DFT results

With DFT-PBE, we obtain for the (100) surface of WCrSi₄ (space group Cmmm) (film 4.4 angstroms in thickness) (remark: doubtful) a D(E) averaged from about 0.2 eV below to about 0.2 eV above E_F of 0.670 states/eV per atom.